Simulation summary

When the aqueous oxidation of the Si-H bond of SiH2(GeH3)-H (a SiGe cluster model) by peracetic acid with HF (3 extra explicit H2O, preassociated etchant at 1 mol/L, multistep oxidation) is calculated with LC-ωPBE-D3(BJ)/SMD//B3LYP-D4 (remark: this method missed its lab check), the G(reactant complex) − G(separated reactants) at 25 °C is 23.2 kJ mol⁻¹, the relative Gibbs energy of the intermediate adduct (25 °C, separated reactants taken as zero) is 103.6 kJ mol⁻¹, the ΔG(TS2) vs. separated reactants (H–O forming, Si–H and O–O breaking, 25 °C) is 158.2 kJ mol⁻¹ and the G(product complex) − G(separated reactants) at 25 °C is -400.1 kJ mol⁻¹.
We ran r²SCAN on a Ga atom (bonded to 4 O; 3.63 Å from the defect) at an O vacancy with one H 2.6 Å away (charge -1; as H on metal; the missing O was bonded to 1 In, 1 Ga and 2 Zn; the metals nearest to the vacant site are Ga at 1.6 Å, In at 1.7 Å, Zn at 2.2 Å, Zn at 2.3 Å and Zn at 3.6 Å) in amorphous In-Ga-Zn-O (In:Ga:Zn = 2:1:1) (remark: not checked against measurements; a learned potential made the glass; metals trap two of the electrons, and in HSE06 such forms are almost never as stable as charge +1; without the cell's charged background, about 0.2 eV higher per unit of positive charge; with the core hole its sign may differ) and found that its initial-state Ga 1s core-level binding energy shift relative to the Ga average in the defect-free film is -0.17 eV and its ΔEB(Ga 1s, initial state) with respect to the same site in the defect-free cell is -0.07 eV.
We ran r2SCAN with HSE06 band edges on the point defect W_La in bixbyite lanthanum oxide (Wyckoff 24d, CN = 6 (O), d_avg = 2.45 Å) and found that its zero-phonon line (ZPL) for hole capture at q = +2 is 3.19 eV, its relaxation energy for hole capture in charge state +2 is 1.04 eV, its mean phonon energy ħω for hole capture at q = +2 is 68 meV, its lower bound on the HR factor for hole capture at charge +2 is 15.2, its classical activation energy for non-radiative capture of a hole by the defect with charge +2 is 1.11 eV and its FWHM at room temperature of the luminescence from hole capture by a centre of charge +2 is 0.67 eV.
We ran r2SCAN ΔSCF on r2SCAN+rVV10 geometries on a C atom (in C2H5; bonded to 3 H and C) of the adsorbed product of the step ZnEt2 → ZnEt* + Et* on clean Cu(100) surface (coverage = 0.99/nm2) (remark: not checked against measurements; the product may have lower forms) and found that its C 1s CLS (reference: C bonded to 3 H and C in gas-phase Et2Zn, work function φ of the adsorbate-free surface added) is -1.54 eV, its initial-state part of the C 1s shift (relative to C bonded to 3 H and C in gaseous ZnEt2, after adding the adsorbate-free surface's work function) is 0.91 eV and its final-state (screening) part of the C 1s shift (relative to C bonded to 3 H and C in gaseous ZnEt2, after adding the adsorbate-free surface's work function) is -2.45 eV.
When a ferroelectric Pca2_1 Hf0.5Zr0.5O2(001) film sandwiched between W(110) electrodes under short-circuit conditions (8 cation planes thick, ordered alloy, bcc W strained to fit the film, abrupt single-domain model, polarization counted from cubic fluorite, with 1/2 O removed and 1/2 F added for each outermost cation at its top interface, polarized toward the top interface) is calculated with RPBE on r2SCAN+rVV10 geometries (remark: not checked against measurements), the top-interface n-type SBH change from its stoichiometric value is -0.12 eV.
We ran rev-vdW-DF2 on the step AlH2* + CuI* → AlH2I* + Cu* on the η2-CuAl(001) surface terminated by Al/Cu (setting b < c < a) (remark: this method puts whole depositions too far uphill) and found that its ΔE_rxn (species adsorbed separately) is 0.42 eV.
When an O atom (bonded to 4 In; 3.66 Å from the defect) at interstitial H (charge -1; as a hydroxyl; nearest metals In at 2.5 Å, In at 2.5 Å, Ga at 2.5 Å, Ga at 2.6 Å and In at 2.6 Å) in amorphous InGaO_x (In/Ga = 1/2) is calculated with LAK on r2SCAN geometries (remark: such values missed their lab check; a learned potential made the glass; metals trap two of the electrons, and in HSE06 such forms are almost never as stable as charge +1), the oxygen-17 quadrupolar coupling C_Q is 2.70 MHz.
We ran HSE06 on r2SCAN+rVV10 geometries on Pca2₁ ZrO2 with 6.25% Ca on cation sites, compensated by vacancies on 3.12% of O sites ((001)-oriented film at 0% epitaxial strain, biaxial, one Zr30Ca2O62 special quasirandom structure, uniform switching through the Pbcm phase, oxygen ions passing through the cation planes) (remark: not checked against measurements; the polar phase is strongly distorted) and found that its barrier height for polarization switching is 188.6 meV per formula unit.
When Si3H8 on Si-precovered (8.9 nm⁻²), Si-terminated Mo3Si(110) (1.35 nm² surface supercell) is calculated with rev-vdW-DF2, the longest silicon-hydrogen bond length in the adsorbate is 1.50 Å and the r(Si–Si) within the adsorbate is 2.35 Å.
We ran r²SCAN on a Zn atom (bonded to 4 O; 3.73 Å from the defect) at an O vacancy (charge +2; the missing O was bonded to 2 In and 2 Zn; nearest metals Zn at 2.1 Å, In at 2.3 Å, In at 2.3 Å, Zn at 2.4 Å and Zn at 3.5 Å) in amorphous In-Ga-Zn-O (In:Ga:Zn = 2:1:3) (remark: not checked against measurements; a learned potential made the glass; without the cell's charged background, about 0.2 eV higher per unit of positive charge; with the core hole its sign may differ) and found that its initial-state Zn 1s core-level binding energy shift relative to the Zn average in the defect-free film is 0.19 eV and its ΔEB(Zn 1s, initial state) with respect to the same site in the defect-free cell is -0.03 eV.
We ran r²SCAN on W-doped rutile GeO2 (P42/mnm) with 4.17% of the Ge sites substituted (1.5×10²¹ cm⁻³) (periodic neutral dopants, r2SCAN lattice of the undoped material, dopant site symmetry mmm, SOC not included) (remark: not checked against measurements; another form is close in energy, and other methods may prefer it; dopant states pin the Fermi level, so the carrier count is an estimate) and found that its total moment μ_tot per dopant is 1.94 μ_B, its local magnetization on W is 1.46 μ_B and its spin moment on the atoms adjacent to W is 0.05 μ_B.
We ran PBEsol on HSE06 geometries on C_O–C_O in polar orthorhombic hafnium oxide (#29) (charge -1, spin 1/2, on the O site with 4 Hf at a mean 2.18 Å and the O site with 4 Hf at a mean 2.18 Å, about C1 symmetry, nucleus: Hf with 6 O at 2.05 to 2.27 Å and 1 C at 2.33 Å, 3.56 Å from the atom with the most spin) (remark: hardly checked against measurements for such a metal; the electron may be partly the host's own; the orbital term is left out, and may be large; the isotropic part lacks core polarization) and found that its A_iso(¹⁷⁷Hf) is 72.6 MHz and its ¹⁷⁷Hf anisotropic hyperfine parameter b (A∥ = a + 2b) is 4.25 MHz.